rev-vdW-DF2 on r2SCAN+rVV10 geometries gives the reaction Si-O + NH3 → Si-NH2 + H-O of one molecule with one Si-O bond in amorphous Si4O5N2 (at one 1.61 Å bond picked as typical, with the attacked Si bonded to 3 O and 1 N, and the leaving O to 2 Si at an angle of 149° to the bond) (remark: the same calculation in r2SCAN+rVV10 missed its lab check on reaction energies; a learned potential made the glass; other bonds change too) a reaction energy relative to the gas-phase molecule and the pristine glass (negative = exothermic) of 1.62 eV.
r2SCAN+rVV10//rev-vdW-DF2 predicts that the decomposition of surface-bound CCHCH(O)CHCHC to surface-bound CCHCHC(O)CHC and hydrogen adatom on Ru(10-15) (remark: not checked against measurements) has a reaction energy for separately adsorbed reactants and products of -0.80 eV.